Computed values

zinc-blende titanium monocarbide in F-43m, #216, (110)-oriented surface, d_slab = 10.0 Å / PBEsol / ionization potential 3.67 eV